{"formula": "triclinic CsSnSe3", "sg": "P-1", "case": "(100) slab, 11.8 Å film", "xc": "r2SCAN", "average nearest-neighbor distance [angstrom]": 2.725, "z_max − z_min of the slab's atomic positions [angstrom]": 9.905, "shortest interatomic contact [angstrom]": 2.398}
{"formula": "orthorhombic Ti4Fe2Ir4Pd2ZnGa3", "sg": "Fmm2", "xc": "HISS", "net spin moment [Bohr magnetons per atom]": 0.25}
{"formula": "tetragonal ScNb2Si2", "sg": "P4/mbm", "xc": "r²SCAN+D3(BJ)+SOC", "N(E) within ~0.4 eV of EF [states/eV per atom]": 0.450}
{"formula": "PtPdTe3S", "case": "sheet", "xc": "SCAN+rVV10", "N(E) within ~0.4 eV of EF [states/eV per atom]": 0.448}